r²SCAN+D3(BJ)-ATM predicts that Mg3ScGaO6 (space group R3m, No. 160) (remark: without LO-TO splitting) has a highest zone-center phonon of 713 cm⁻¹.